Formula & Case & Method & Remark & Result \\
\hline
adsorbate-free monoclinic ZrO₂(-111) & one impact of a neutral 25 eV Ar atom, normally incident, aimed 0.79 Å from O at depth 1.2 Å and 1.61 Å from Zr at depth 1.2 Å, substrate temperature 0 K, depths relative to the highest substrate atom, negative above it & r2SCAN molecular dynamics & one trajectory, not a mean & kinetic energy of the slab (at 34.8 fs) 8.46 eV; kinetic energy of the slab (at 51.6 fs) 9.29 eV; kinetic energy of the slab (at 115.3 fs) 7.66 eV; kinetic energy of the slab (at 152.6 fs) 9.55 eV; kinetic energy of the slab (at 188.5 fs) 9.87 eV; kinetic energy of the slab (at 225.1 fs) 9.93 eV \\
Ge on Si's site near the interface of SiO2 on Si0.75Ge0.25(001) strained to Si & 1.8 Å from interface 2 in a-SiO₂, coordinated by 4 O & HSE & one site in one model & net spin moment (charge state 0) 0.00 μB; length of the Ge atom's shortest bond, to O (charge state 0) 1.762 Å; intrinsic atomic orbital (IAO) charge of the Ge atom (charge state 0) 1.20 e \\